Compound; Symmetry; Theory; Electronic DOS in a window of about ±0.4 eV centered on the Fermi energy [states/eV per atom]
PtTiNb2S8; P3m1; HSE06+D3(BJ); 0.304
Mg6Sn5Bi; C2/m; optB86b-vdW; 0.419
Sn2SSeTe2; C2/m; HSE06; 0.154
Ta2NbSb; P42/mmc; OFR2; 0.574